We ran r²SCAN+rVV10 on the reaction Ru(C6H6)(chd) → C12H13Ru* + H* (by C-H scission; Ru(C6H6)(chd) = (benzene)(1,3-cyclohexadiene)ruthenium) at a full inhibitor layer of bis(dimethylamino)dimethylsilane (bound by SiMe2(NMe2)2 → SiC6H17N2* + ½ H2; 1.9 per nm²), less one molecule per cell, on pristine Ru(0001) (1.57 nm² of surface per supercell) (remark: not checked against measurements; a higher saddle may lie on the way) and found that its ΔETS (vs. separated reactants) is -1.85 eV, its ETS − EIS, with the adsorbed state as initial state (IS) is 0.20 eV and its ETS(inhibited) − ETS(uninhibited), each at its best site is 1.27 eV. We ran HSE06-D3(BJ)//r²SCAN+rVV10 on the reaction O-H* + Ru(EtCp)2 → O-Ru(EtCp)* + EtCpH (Ru(EtCp)2 = bis(ethylcyclopentadienyl)ruthenium) at a full inhibitor layer of dichlorodimethylsilane (bound by SiMe2Cl2 + H* → SiC2H6Cl* + HCl; 2.8 per nm²), less one molecule per cell, on amorphous SiO2 with 4.1 OH/nm² (1.45 nm² of surface per supercell) (remark: not checked against measurements; one patch of a glass that a learned potential made; the slab has a lower form) and found that its ΔETS (vs. separated reactants) is 1.81 eV, its ETS − EIS, with the adsorbed state as initial state (IS) is 2.75 eV, its adsorbed-product state energy with respect to the isolated reactants is 1.23 eV and its ΔEr for non-interacting reactants going to non-interacting products is 1.85 eV. We ran r²SCAN+rVV10 on the reaction Si-O + HF → Si-F + H-O of one molecule with one Si-O bond in organosilicate glass (SiCOH) with 25% of the bridging O atoms replaced by CH2 (Si32C16O48H32 supercell) (for one 1.62 Å Si–O bond selected for low transition-state energy, attacked Si coordinated by 3 O and 1 C, leaving O by 2 Si, Si–O–Si angle 127°) (remark: barely checked against measurements; the glass is a bond-switching model; probably about 0.2 eV too low, to judge by coupled cluster on molecules; the attacked bond doesn't fully break) and found that its transition-state energy relative to the gas-phase molecule and pristine glass is 0.43 eV and its activation energy Ea from the lowest-energy pre-reaction state at the bond is 1.02 eV. When the reaction Ru(tmm)(CO)3 → Ru(CO)3* + tmm* (Ru(tmm)(CO)3 = tricarbonyl(trimethylenemethane)ruthenium) at a full inhibitor layer of butanethiol (bound by BuSH → C4H9S* + H*; 5.1 per nm²), less one molecule per cell, on bare C54 TiSi2(001) surface (1.57 nm² of surface per supercell) is calculated with optB88-vdW//r²SCAN+rVV10 (remark: not checked against measurements; from a constrained structure, not a true saddle; the slab has a lower form), the ΔETS (vs. separated reactants) is 3.12 eV, the ETS − EIS, with the adsorbed state as initial state (IS) is 3.72 eV and the ETS(inhibited) − ETS(uninhibited), each at its best site is 5.55 eV. When the reaction [C2H3O2]* + Ru(PhEt)(Et-chd) → [C2H3O2]Ru(PhEt)* + Et-chd (Ru(PhEt)(Et-chd) = (1-ethyl-1,4-cyclohexadiene)(ethylbenzene)ruthenium) at a full inhibitor layer of acetic acid (bound by AcOH + NH2* → C2H3O2* + NH3; 4.3 per nm²) on amorphous Si3N4 with 4.3 NH2 and 4.3 NH per nm² (1.16 nm² cell) is calculated with r²SCAN+rVV10 (remark: not checked against measurements; from a constrained structure, not a true saddle; its edge-sharing tetrahedra may be unusually reactive; one patch of a glass that a learned potential made; the products lie above the transition state; the slab has a lower form), the ΔETS (vs. separated reactants) is 1.65 eV. We ran r²SCAN+rVV10 on the reaction Ru(EtCp)2 → C14H17Ru* + H* (by C-H scission; Ru(EtCp)2 = bis(ethylcyclopentadienyl)ruthenium) on pristine Mo(110) (1.12 nm² of surface per supercell) (remark: this method missed its lab check on barriers; crowded by its periodic images) and found that its ΔETS (vs. separated reactants) is -3.09 eV. When the reaction [C6H6N]* + Mo(NMe2)4 → NMe2* + [C6H6N]Mo(NMe2)3 (Mo(NMe2)4 = tetrakis(dimethylamido)molybdenum) at a full inhibitor layer of aniline (bound by aniline → C6H6N* + ½ H2; 4.5 per nm²) on TiN(100) (clean surface) (1.78 nm² of surface per supercell) is calculated with r²SCAN+rVV10 (remark: not checked against measurements; from a constrained structure, not a true saddle), the ΔETS (vs. separated reactants) is 3.47 eV. When the reaction Mo(NMe2)4 → C8H23MoN4* + H* (by C-H scission; Mo(NMe2)4 = tetrakis(dimethylamido)molybdenum) at a full inhibitor layer of butanethiol (bound by BuSH → C4H9* + S* + ½ H2; 2.7 per nm²), less one molecule per cell, on bare W(110) (1.48 nm² cell) is calculated with optB88-vdW//r²SCAN+rVV10 (remark: not checked against measurements; an unconfirmed saddle), the ΔETS (vs. separated reactants) is -0.66 eV and the ETS(inhibited) − ETS(uninhibited), each at its best site is 2.98 eV. When the reaction O-H* + SiPh(OMe)3 → O-SiPh(OMe)2* + MeOH (SiPh(OMe)3 = trimethoxy(phenyl)silane) on amorphous HfO2 with 6.7 OH/nm² (1.19 nm² of surface per supercell) is calculated with r²SCAN+rVV10 (remark: this method missed its lab check on barriers; one patch of a glass that a learned potential made; the saddle covers only part of the step), the ΔETS (vs. separated reactants) is -0.93 eV. When the reaction Ru(tmm)(CO)3 → Ru(tmm)(CO)2* + CO* (Ru(tmm)(CO)3 = tricarbonyl(trimethylenemethane)ruthenium) at a full inhibitor layer of bis(dimethylamino)dimethylsilane (bound by SiMe2(NMe2)2 → SiC6H17N2* + ½ H2; 1.2 per nm²) on pristine Pt(111) (1.67 nm² of surface per supercell) is calculated with optB88-vdW//r²SCAN+rVV10 (remark: not checked against measurements), the ΔETS (vs. separated reactants) is -1.60 eV, the ETS − EIS, with the adsorbed state as initial state (IS) is 0.02 eV, the ETS(inhibited) − ETS(uninhibited), each at its best site is 1.43 eV and the adsorbed-product state energy with respect to the isolated reactants is -2.52 eV. When the reaction HfI4 → HfI3* + I* on bare cubic TaN(100), distorted (1.54 nm² cell) is calculated with rev-vdW-DF2//r²SCAN+rVV10 (remark: r2SCAN+rVV10 missed its lab check on barriers; a structure isn't fully relaxed; its electronic state is in doubt; the ideal slab's distortion is peculiar to this cell), the ΔETS (vs. separated reactants) is -3.34 eV. We ran PBE0-D3(BJ) on r²SCAN+rVV10 geometries on the reaction Si-O + HF → Si-F + H-O of one molecule with one Si-O bond in Si42C10O64 model of amorphous silicon oxycarbide containing 9 at.% carbon and no hydrogen (attack at the Si of one SiO4 unit, 1.61 Å bond taken as typical, leaving O shared by 2 Si with a bridging angle of 122°) (remark: barely checked against measurements; the glass is a bond-switching model; probably about 0.2 eV too low, to judge by coupled cluster on molecules; the attacked bond doesn't fully break) and found that its transition-state energy relative to the gas-phase molecule and pristine glass is 0.90 eV and its activation energy Ea from the lowest-energy pre-reaction state at the bond is 1.26 eV. We ran PBE0-D3(BJ) on r²SCAN+rVV10 geometries on the reaction Si-O + HBr → Si-Br + H-O of one molecule with one Si-O bond in methyl-terminated OSG (SiCOH) with Me/Si = 1.0 (Si22C22O33H66 cell) (attack at Si bearing 3 O and 1 C, leaving O attached to 2 Si with a bond angle of 128°, at one 1.65 Å bond selected for a low-energy product) (remark: barely checked against measurements; the glass is a bond-switching model; probably about 0.2 eV too low, to judge by coupled cluster on molecules) and found that its transition-state energy relative to the gas-phase molecule and pristine glass is 1.08 eV and its activation energy Ea from the lowest-energy pre-reaction state at the bond is 1.27 eV. When the reaction HfCp(NMe2)3 → Hf(NMe2)3* + C5H5* (HfCp(NMe2)3 = (cyclopentadienyl)tris(dimethylamido)hafnium) on pristine Co(0001) (0.84 nm² of surface per supercell) is calculated with r²SCAN+rVV10 (remark: this method missed its lab check on barriers; from a constrained structure, not a true saddle), the ΔETS (vs. separated reactants) is -0.99 eV. We ran r²SCAN+rVV10 on the reaction Hf(NMe2)4 → C8H23HfN4* + H* (by C-H scission; Hf(NMe2)4 = tetrakis(dimethylamido)hafnium) at a full inhibitor layer of hexanethiol (bound by HexSH → C6H13S* + ½ H2; 6.1 per nm²), less one molecule per cell, on pristine Cu(111) (1.48 nm² of surface per supercell) (remark: not checked against measurements; a structure isn't fully relaxed; a surface atom is drawn up, over an unknown barrier; from a constrained structure, not a true saddle; includes a rearrangement of the surface; the inhibitors move aside, over an unknown barrier) and found that its ΔETS (vs. separated reactants) is 2.99 eV and its ETS − EIS, with the adsorbed state as initial state (IS) is 3.55 eV. When the reaction Ta-O + H2O → Ta-OH + H-O of one molecule with one Ta-O bond in vitreous Ta2O5 (breaking one 2.06 Å bond, chosen for its low saddle-point energy, between an attacked Ta with 5 O ligands and a leaving O linking 2 Ta at an angle of 139°) is calculated with r²SCAN+rVV10 (remark: barely checked against measurements; a learned potential made the glass; other bonds change too; probably about 0.2 eV too low, to judge by coupled cluster on molecules; the search is unsure in glasses with a metal; the attacked bond doesn't fully break), the transition-state energy relative to the gas-phase molecule and pristine glass is -0.46 eV. When the reaction Mo(cht)(CO)3 → Mo(cht)(CO)2* + CO (Mo(cht)(CO)3 = tricarbonyl(cycloheptatriene)molybdenum) at a full inhibitor layer of bis(dimethylamino)dimethylsilane (bound by SiMe2(NMe2)2 + H* → SiC4H12N* + C2H7N; 1.8 per nm²), less one molecule per cell, on amorphous Al2O3 with 7.2 OH per nm² (1.11 nm² cell) is calculated with optB88-vdW//r²SCAN+rVV10 (remark: not checked against measurements; one patch of a glass that a learned potential made; the slab has a lower form), the ΔETS (vs. separated reactants) is 0.19 eV, the ETS − EIS, with the adsorbed state as initial state (IS) is 1.47 eV, the ETS(inhibited) − ETS(uninhibited), each at its best site is 0.04 eV, the adsorbed-product state energy with respect to the isolated reactants is -0.21 eV and the ΔEr for non-interacting reactants going to non-interacting products is -0.30 eV. When the reaction Si-N + HF → Si-F + H-N of one molecule with one Si-N bond in non-crystalline SiBCN with 8 atom % H (represented by Si28B24N54C8H10) (at one 1.83 Å bond picked for a low product, with the attacked Si bonded to 3 N and 1 C, and the leaving N to 1 B and 2 Si at angles of 97° and 127° to the bond) is calculated with r²SCAN+rVV10 (remark: barely checked against measurements; the glass is a bond-switching model; this glass's gap and easiest reactions may be those of defects; probably about 0.2 eV too low, to judge by coupled cluster on molecules), the transition-state energy relative to the gas-phase molecule and pristine glass is 0.07 eV and the activation energy Ea from the lowest-energy pre-reaction state at the bond is 0.44 eV.